Simulation summary

Calculations on a surface Si atom (bonded to 4 N, and to N of the adsorbate; 1.7 Å below the adsorbate-free surface's top heavy atom) beside intact adsorbed pyridine on a-Si3N4 surface at coverages of 4.3 nm⁻² for NH2 and 4.3 nm⁻² for NH (adsorbate coverage of 0.86 per nm²) with r²SCAN+rVV10 (remark: one small patch, and a learned potential made the glass; the surface is metastable, as it has a lower form) yield a shortest Si-N bond distance of 1.75 Å, a longest Si–N bond of 1.84 Å and a Si–N bond length to the adsorbate of 2.17 Å.